Task: estimate the r²SCAN result for Pd7InBi2Sb2 [C2/m].
Answer: 450 nm reflectance 63 %, 550 nm reflectance 68 %, 633 nm reflectance 70 % and 650 nm reflectance 71 %

Task: estimate the r²SCAN result for La2Pt3AgZn4 [P-4m2].
Answer: 450 nm reflectance 46 %, 550 nm reflectance 52 %, 633 nm reflectance 61 % and 650 nm reflectance 63 %

Q: What does r²SCAN give for Zr2PtGe2 [P4/mbm]?
A: The 450 nm reflectance is 46 %, the 550 nm reflectance is 47 %, the 633 nm reflectance is 48 % and the 650 nm reflectance is 48 %.

Task: estimate the r²SCAN result for Zr4O [Cmce].
Answer: 450 nm reflectance 55 %, 550 nm reflectance 57 %, 633 nm reflectance 57 % and 650 nm reflectance 57 %

Task: estimate the r²SCAN result for BaAgAu2In [I-4m2].
Answer: 450 nm reflectance 53 %, 550 nm reflectance 62 %, 633 nm reflectance 70 % and 650 nm reflectance 70 %

Q: What does r²SCAN give for Ti2RuGe2 [P4/mbm]?
A: The 450 nm reflectance is 50 %, the 550 nm reflectance is 51 %, the 633 nm reflectance is 49 % and the 650 nm reflectance is 48 %.

Task: estimate the r²SCAN result for RuPdZnSn [Pmmm].
Answer: 450 nm reflectance 44 %, 550 nm reflectance 42 %, 633 nm reflectance 47 % and 650 nm reflectance 48 %

Q: What does r²SCAN give for Hf3Cu2Al7 [R-3m]?
A: The 450 nm reflectance is 56 %, the 550 nm reflectance is 59 %, the 633 nm reflectance is 57 % and the 650 nm reflectance is 58 %.